Simulation summary

compound; case; theory; remark; site spin magnetisation (Voronoi-cell integration) [electrons]
c-Si; Zn in an interstitial position, charge +1, spin 1/2, about Td symmetry, nucleus: Si with 4 Si at 2.35 to 2.36 Å, 4.72 Å from the atom with the most spin, mean of 4 alike; DD-PBE0 on HSE06 geometries; probably depends on the cell's size; 0.002